HSE06 with spin-orbit coupling gives MgPtTe2Br2 [P3m1] a HSE06+SOC band gap of 0.53 eV, a VBM spin splitting (HSE06) of 0.000 meV, a HSE06 valence-band-edge Rashba constant of 0.00 eV Å, a HSE06 spin-splitting energy ΔE at the CBM of 3 meV, a ΔE_valley (VBM, HSE06) of 0.000 meV and a difference between the minimum direct gap and the fundamental gap (HSE06+SOC) of 0.87 eV.
r2SCAN predicts that W2NiP3 [C2/m] has a formation energy from the elements of -0.43 eV atom⁻¹.